At the DFT (r2SCAN) level, a (110) surface slab of GaGe2Bi (~8 Å thick, outermost Bi replaced by Sb) shows a vacuum work function of 4.54 eV.
At the vdW-DF2 level, a (101) surface slab of Mg5PdAg4 intermetallic (≈13-Å-thick layer, film plane {510} in the underlying cubic frame, outermost Ag exchanged for Au) shows a vacuum work function of 4.10 eV.
According to DFT-PBEsol, the rubidium beryllium phosphide RbBe4P3 (C2/m, No. 12) has a volume per atom of 15.9 Å³ per atom.
According to mBEEF, a (11-20) surface slab of magnesium copper selenide MgCu2Se2 (~8 Å thick, indexed on the ordered crystal's axes, outermost Se replaced by Te) has an E_vac − E_CBM of 3.71 eV.
According to r²SCAN+rVV10, Co5Cu2 intermetallic (R-3m, No. 166) has a mean density of states in a window of roughly ±0.2 eV centred on EF of 0.635 states/eV per atom, a spin polarization near the Fermi level of -58.25 % and a maximum spin magnetic moment on a single atom of 1.891 Bohr magnetons.
According to DD-r²SCANH, Mn at the Fe position (site 1 of 2) in iron chloride FeCl3 (P1, No. 1) (site fraction 1/8) has a calculated largest energy gap near the Fermi level of 2.803 eV, a calculated HOMO-LUMO energy gap ΔEHL of 2.803 eV, a net spin magnetisation per cell of 1 Bohr magnetons and a maximum spin magnetic moment on a single atom of 4.049 Bohr magnetons.
At the DFT (r2SCAN) level, the (100) facet of La6AgGa intermetallic (I4/mmm, No. 139) (8.0 Å thick) shows a mean density of states in a window of roughly ±0.2 eV centred on EF of 1.101 states/eV per atom.
According to r²SCAN+SOC, a neutral vacant Pd site (next to 4 Nb and 8 Pd) in Nb4Pd5 intermetallic (I4/mmm, No. 139) (27-site supercell, μ_Pd at the Pd-rich limit) (remark: doubtful: it includes the strain energy of another functional's geometry) has a ΔEf of 2.02 eV.
According to DFT (r2SCAN), the (100) surface of BaNiSi (P4/nmm) (8.0 Å film) has a mean nearest-neighbor separation of 2.543 Å, a slab thickness between the outermost nuclei of 6.359 Å and a minimum distance between any two atoms of 2.210 Å.
At the DFT (r2SCAN) level, a (110) surface slab of La2AuCu intermetallic (≈8-Å-thick layer, indices in the ordered crystal's lattice basis) shows a mean density of states in a window of roughly ±0.2 eV centred on EF of 0.898 states/eV per atom.
At the HSE06+D3(BJ) level, an atomically thin sheet of At2Br (C2, No. 5) (1L) shows an E_vac − E_CBM of 4.62 eV.
At the hybrid DFT (HSE06) level, a neutral As vacancy (site 1 of 3) in In4NAs3 (P21) (32-atom cell) shows a calculated largest energy gap near the Fermi level of 0.205 eV and a calculated HOMO-LUMO energy gap ΔEHL of 0.000 eV.
At the mBEEF level, the (10-10) facet of cesium vanadium iodide CsVI3 (P6_3/mmc, No. 194) (13.8 Å thick) (remark: not the ground state) shows a maximum spin magnetic moment on a single atom of 2.703 Bohr magnetons.
At the DFT (r2SCAN) level, the (101) surface of Co2Ni3 (I4/mmm) (9.7 Å film) shows a mean nearest-neighbor separation of 2.380 Å, a slab thickness between the outermost nuclei of 8.904 Å and a minimum distance between any two atoms of 2.289 Å.
At the r²SCAN+D3(BJ)-ATM level, the (010) surface of Y2ZnSn (P21/m) (4.2 Å film) shows a surface energy of 1.29 J/m^2.
At the r²SCAN+D3(BJ) level, an atomically thin sheet of CdI2-type SiS2 (1L) (remark: doubtful: two programs disagree under rVV10) shows a mh* (harmonic average over directions) of 0.330 m_e.